crystal & symmetry & system & functional & remark & specific surface energy [J/m2] \\
\hline
ZnCu$_2$SiTe$_3$S(2 2 1) surface & Cm & - & r2SCAN & - & 0.4 \\
3R-NbS$_2$(01-18) surface & - & - & r2SCAN+rVV10 & - & 0.7 \\
Sn$_{15}$HfO$_{32}$(0 0 1) surface & Fmmm & - & r2SCAN & - & 1.4 \\
Al$_7$CoGd$_8$O$_{24}$(0 2 -3) surface & P-1 & - & r2SCAN & - & 1.6 \\
Zr2TaC3 & I4/mmm & (110) surface & r2SCAN & - & 1.6 \\
CdHg$_{11}$Cs$_{12}$Sb$_{12}$Se$_{36}$(1 1 0) surface & Cm & - & r2SCAN & perhaps lowered by a distortion & 0.2 \\
MoAl$_2$O$_6$(2 1 1) surface & P4$_2$/mnm & - & r2SCAN+rVV10 & - & 1.3 \\
Ti$_8$NiCa$_3$F$_{40}$(1 1 1) surface & Cm & - & r2SCAN & perhaps lowered by a distortion & 0.2 \\
CaPtSi3 & I4mm & (112) surface & r2SCAN & - & 1.1 \\
LiRu3Al4 & Pmmm & (001) surface & r2SCAN & - & 1.8 \\
Nb$_2$CaO$_6$(3 1 1) surface & Pbcn & - & r2SCAN & - & 1.0 \\
In$_2$Mg$_3$Se$_6$(01-12) surface & R3 & - & r2SCAN+rVV10 & - & 0.6 \\
Cr3RhN & Pm-3m & (111) surface & PBEsol & - & 2.8 \\
Al2SbP & I-42d & (211) surface & r2SCAN & - & 0.9 \\
SnAc$_2$Te(1 0 5) surface & I4$_1$/amd & - & r2SCAN+rVV10 & - & 0.8 \\
V$_3$N$_2$(11-26) surface & R-3c & - & r2SCAN & - & 2.5 \\
SnMo$_3$Nb$_3$Si(12-32) surface & R3 & - & r2SCAN & - & 2.5 \\
Bi$_2$O$_2$Te(1 0 3) surface & I4/mmm & - & r2SCAN & - & 0.4 \\
RhTa(2 0 1) surface & P4/mmm & - & PBEsol & - & 2.9 \\
In$_2$Mn$_2$O$_7$(1 1 0) surface & Fd-3m & - & r2SCAN & may be polar & 1.6 \\
monoclinic GaTe(2 0 -1) surface & C2/m & - & r2SCAN+rVV10 & - & 0.1 \\
BiTlTe$_2$(10-14) surface & R-3m & - & r2SCAN+rVV10 & - & 0.3 \\
MoHfP(10-10) surface & P-62m & - & r2SCAN & - & 2.4 \\
BaCa3Ti8F40 & Cm & (011) surface & r2SCAN & - & 0.2 \\